Tetrakis(dimethylamido)hafnium adsorbed on a full inhibitor layer of diethyl sulfide (bound by Et2S → C2H5S* + C2H5*; 2.5 per nm²) on bare Ru(0001) (1.57 nm² cell) was studied in transition-state theory on optB88-vdW//r²SCAN+rVV10 (remark: not checked against measurements; with estimated vibrations), where its activation energy of non-dissociative desorption at 250 °C (Arrhenius) equals 0.95 eV, its common logarithm of k$_{des}$ in s⁻¹ for the molecularly adsorbed species leaving intact at 150 °C equals 7.8, its common logarithm of k$_{des}$ in s⁻¹ for the molecularly adsorbed species leaving intact at 250 °C equals 10.0 and its common logarithm of k$_{des}$ in s⁻¹ for the molecularly adsorbed species leaving intact at 350 °C equals 11.4.

Within transition-state theory on optB88-vdW//r²SCAN+rVV10, (3-aminopropyl)triethoxysilane adsorbed on clean (110) facet of W (surface cell area 1.13 nm²) (remark: not checked against measurements) is found to have an activation energy of non-dissociative desorption at 250 °C (Arrhenius) of 2.51 eV, a common logarithm of k$_{des}$ in s⁻¹ for the molecularly adsorbed species leaving intact at 150 °C of -8.7, a common logarithm of k$_{des}$ in s⁻¹ for the molecularly adsorbed species leaving intact at 250 °C of -3.0, a common logarithm of k$_{des}$ in s⁻¹ for the molecularly adsorbed species leaving intact at 350 °C of 0.9 and a common logarithm of k$_{des}$ in s⁻¹ for the molecularly adsorbed species leaving intact at 450 °C of 3.6.

Within transition-state theory on optB88-vdW//r²SCAN+rVV10, bis(ethylcyclopentadienyl)ruthenium adsorbed on a full inhibitor layer of (dimethylamino)trimethylsilane (bound by SiMe3(NMe2) + H* → SiC3H9* + C2H7N; 3.9 per nm²) on amorphous Ta$_{2}$O$_{5}$ with 4.7×10¹⁴ OH/cm² (surface cell area 1.27 nm²) (remark: not checked against measurements; crowded by its periodic images; one patch of a glass that a learned potential made; the slab has a lower form; with estimated vibrations) is found to have an activation energy of non-dissociative desorption at 250 °C (Arrhenius) of 0.99 eV, a common logarithm of k$_{des}$ in s⁻¹ for the molecularly adsorbed species leaving intact at 150 °C of 6.5, a common logarithm of k$_{des}$ in s⁻¹ for the molecularly adsorbed species leaving intact at 250 °C of 8.7 and a common logarithm of k$_{des}$ in s⁻¹ for the molecularly adsorbed species leaving intact at 350 °C of 10.3.

Tris(dimethylamino)(methyl)silane adsorbed on amorphous Al$_{2}$O$_{3}$ with 7.2×10¹⁴ OH/cm² (surface cell area 1.11 nm²) was studied in transition-state theory on HSE06-D3(BJ)//r²SCAN+rVV10 (remark: not checked against measurements; one patch of a glass that a learned potential made; the slab has a lower form), where its activation energy of non-dissociative desorption at 250 °C (Arrhenius) equals 0.94 eV, its common logarithm of k$_{des}$ in s⁻¹ for the molecularly adsorbed species leaving intact at 150 °C equals 10.3 and its common logarithm of k$_{des}$ in s⁻¹ for the molecularly adsorbed species leaving intact at 250 °C equals 12.5.

Within transition-state theory on HSE06-D3(BJ)//r²SCAN+rVV10, tricarbonyl(trimethylenemethane)ruthenium adsorbed on amorphous HfO$_{2}$ with 6.7×10¹⁴ OH/cm² (surface cell area 1.19 nm²) (remark: not checked against measurements; one patch of a glass that a learned potential made) is found to have an activation energy of non-dissociative desorption at 250 °C (Arrhenius) of 0.96 eV, a common logarithm of k$_{des}$ in s⁻¹ for the molecularly adsorbed species leaving intact at 150 °C of 5.6, a common logarithm of k$_{des}$ in s⁻¹ for the molecularly adsorbed species leaving intact at 250 °C of 7.8, a common logarithm of k$_{des}$ in s⁻¹ for the molecularly adsorbed species leaving intact at 350 °C of 9.2 and a common logarithm of k$_{des}$ in s⁻¹ for the molecularly adsorbed species leaving intact at 450 °C of 10.3.

Tricarbonyl(cycloheptatriene)molybdenum adsorbed on a full inhibitor layer of acetylacetone (enol) (bound by Hacac + NH2* → C5H7O2* + NH3; 3.4 per nm²), less one molecule per cell, on a-Si$_{3}$N$_{4}$ slab terminated by NH$_{2}$ (4.3 nm⁻²) and NH (4.3 nm⁻²) (surface cell area 1.16 nm²) was studied in transition-state theory on ωB97M-V//r²SCAN+rVV10 (remark: not checked against measurements; one patch of a glass that a learned potential made; the slab has a lower form; with estimated vibrations), where its activation energy of non-dissociative desorption at 250 °C (Arrhenius) equals 0.75 eV, its common logarithm of k$_{des}$ in s⁻¹ for the molecularly adsorbed species leaving intact at 150 °C equals 9.0, its common logarithm of k$_{des}$ in s⁻¹ for the molecularly adsorbed species leaving intact at 250 °C equals 10.8 and its common logarithm of k$_{des}$ in s⁻¹ for the molecularly adsorbed species leaving intact at 350 °C equals 11.9.

H2 adsorbed on amorphous TiO$_{2}$ (4.1 OH/nm²) after the reaction O-H* + Ru(PhEt)(Et-chd) → O-Ru(PhEt)(Et-chd·H)* (surface cell area 1.46 nm²) was studied in transition-state theory on rev-vdW-DF2//r²SCAN+rVV10 (remark: not checked against measurements; one patch of a glass that a learned potential made; the precursor's own reaction is doubtful), where its activation energy of non-dissociative desorption at 250 °C (Arrhenius) equals 0.01 eV, its common logarithm of k$_{des}$ in s⁻¹ for the molecularly adsorbed species leaving intact at 150 °C equals 12.5, its common logarithm of k$_{des}$ in s⁻¹ for the molecularly adsorbed species leaving intact at 250 °C equals 12.6, its common logarithm of k$_{des}$ in s⁻¹ for the molecularly adsorbed species leaving intact at 350 °C equals 12.6 and its common logarithm of k$_{des}$ in s⁻¹ for the molecularly adsorbed species leaving intact at 450 °C equals 12.5.

Tricarbonyl(cycloheptatriene)molybdenum adsorbed on a full inhibitor layer of trimethoxy(propyl)silane (bound by Si(nPr)(OMe)3 + H* → SiC5H13O2* + CH4O; 2.8 per nm²), less one molecule per cell, on amorphous SiO$_{2}$ with 4.1×10¹⁴ OH/cm² (surface cell area 1.45 nm²) was studied in transition-state theory on optB88-vdW//r²SCAN+rVV10 (remark: not checked against measurements; one patch of a glass that a learned potential made; the slab has a lower form; with estimated vibrations), where its activation energy of non-dissociative desorption at 250 °C (Arrhenius) equals 1.12 eV, its common logarithm of k$_{des}$ in s⁻¹ for the molecularly adsorbed species leaving intact at 150 °C equals 4.6, its common logarithm of k$_{des}$ in s⁻¹ for the molecularly adsorbed species leaving intact at 250 °C equals 7.2 and its common logarithm of k$_{des}$ in s⁻¹ for the molecularly adsorbed species leaving intact at 350 °C equals 8.9.

Bis(dimethylamino)dimethylsilane adsorbed on bare TiN(100) (1.16 nm² cell) was studied in transition-state theory on rev-vdW-DF2//r²SCAN+rVV10 (remark: not checked against measurements), where its activation energy of non-dissociative desorption at 250 °C (Arrhenius) equals 1.06 eV, its common logarithm of k$_{des}$ in s⁻¹ for the molecularly adsorbed species leaving intact at 150 °C equals 7.9, its common logarithm of k$_{des}$ in s⁻¹ for the molecularly adsorbed species leaving intact at 250 °C equals 10.3, its common logarithm of k$_{des}$ in s⁻¹ for the molecularly adsorbed species leaving intact at 350 °C equals 11.9 and its common logarithm of k$_{des}$ in s⁻¹ for the molecularly adsorbed species leaving intact at 450 °C equals 13.1.

Mo(CO)6 adsorbed on a full inhibitor layer of benzotriazole (bound by benzotriazole → C6H5N3*; 2.0 per nm²) on clean (110) facet of Mo (surface cell area 1.54 nm²) was studied in transition-state theory on rev-vdW-DF2//r²SCAN+rVV10 (remark: not checked against measurements; with estimated vibrations), where its activation energy of non-dissociative desorption at 250 °C (Arrhenius) equals 0.39 eV, its common logarithm of k$_{des}$ in s⁻¹ for the molecularly adsorbed species leaving intact at 150 °C equals 11.7 and its common logarithm of k$_{des}$ in s⁻¹ for the molecularly adsorbed species leaving intact at 250 °C equals 12.7.

Within transition-state theory on optB88-vdW//r²SCAN+rVV10, H2O adsorbed on a full inhibitor layer of butanal (bound by butanal + H* → C4H9O*; 3.0 per nm²) on hydroxylated m-ZrO$_{2}$($\bar{1}$11) with 4.5 bridging OH/nm² (surface cell area 1.33 nm²) (remark: r2SCAN+rVV10 missed its lab check on layers' densities and losses) is found to have an activation energy of non-dissociative desorption at 250 °C (Arrhenius) of 1.14 eV, a common logarithm of k$_{des}$ in s⁻¹ for the molecularly adsorbed species leaving intact at 150 °C of 3.3, a common logarithm of k$_{des}$ in s⁻¹ for the molecularly adsorbed species leaving intact at 250 °C of 5.9, a common logarithm of k$_{des}$ in s⁻¹ for the molecularly adsorbed species leaving intact at 350 °C of 7.6 and a common logarithm of k$_{des}$ in s⁻¹ for the molecularly adsorbed species leaving intact at 450 °C of 8.9.

Within transition-state theory on r²SCAN+rVV10, RuO4 adsorbed on a full inhibitor layer of (dimethylamino)dimethyl(octyl)silane (bound by SiMe2(nOct)(NMe2) → SiC12H28N* + ½ H2; 1.3 per nm²), less one molecule per cell, on clean (111) facet of Cu (surface cell area 1.48 nm²) (remark: not checked against measurements; with estimated vibrations) is found to have an activation energy of non-dissociative desorption at 250 °C (Arrhenius) of 3.91 eV, a log10(ν$_{des}$ / s⁻¹) for desorption of the intact molecule at 250 °C of 17.0, a common logarithm of k$_{des}$ in s⁻¹ for the molecularly adsorbed species leaving intact at 150 °C of -29.6, a common logarithm of k$_{des}$ in s⁻¹ for the molecularly adsorbed species leaving intact at 250 °C of -20.6 and a common logarithm of k$_{des}$ in s⁻¹ for the molecularly adsorbed species leaving intact at 350 °C of -14.6.